Calculations on Co3In2O8 in C2/m with HSE12 yield a total magnetic moment per atom of 0.08 μB per atom.
With HISS, we obtain for a (110)-oriented film of MgIr8 (approximately 12 Å thick, {100} in cubic notation) a WF of 5.50 eV.
Calculations on the (101) face of CoNbGe2 in P4/nmm, tetragonal (13.5 Å slab) with HSE03 yield a computed E_gap of 0.00 eV.
Calculations on an In substitutional on Mo in molybdenum monophosphide in P3m1, trigonal (substituted fraction x = 1/18) with HSE06 yield a D(E) averaged from about 0.4 eV below to about 0.4 eV above E_F of 0.286 states/eV per atom.
Calculations on TaV5 in P2/m with HSE06 (remark: doubtful: it relaxed to a cell whose proportions differ from the given one's by over 8%) yield a D(E) averaged from about 0.4 eV below to about 0.4 eV above E_F of 1.094 states/eV per atom.
Calculations on CrFeSb4 in P2/m, monoclinic with r²SCAN yield an a-axis length of 5.898 Å, a unit-cell edge length b of 3.337 Å, a unit cell dimension c of 6.751 Å, a crystal density of 7.435 g cm⁻³, an avg. NN distance r_NN of 2.605 Å and a conventional unit-cell parameter β of 90.38 degrees.
Calculations on the (11-20) face of KLuO2 in R-3m, rhombohedral (10.1 Å slab) with r²SCAN+D3(BJ)-ATM yield an ionization potential of 3.72 eV.
With r²SCAN+rVV10, we obtain for a K substitutional on Mo in α-molybdenum(IV) telluride (substituted fraction x = 1/8) a substitution energy E_sub of 3.70 eV.
Calculations on a Zr substitutional on Mo (site 1 of 2) in molybdenum mononitride in P31c, trigonal (substituted fraction x = 1/16) with HSE06 yield a substitution energy E_sub of -1.77 eV.
With PBEsol, we obtain for neutral interstitial C in AgSn2 in I4/mmm, tetragonal (27-atom supercell, Ag-rich conditions) a ΔE_f of 3.31 eV.
Calculations on an atomically thin sheet of V2S in P4/nmm, tetragonal (1L) with HSE06+D3(BJ) yield a computed E_gap of 0.00 eV.
Calculations on the (110) surface of Mg3ZnAl in C2/m (4.2 Å film) with PBEsol (remark: doubtful) yield a D(E) averaged from about 0.2 eV below to about 0.2 eV above E_F of 0.630 states/eV per atom.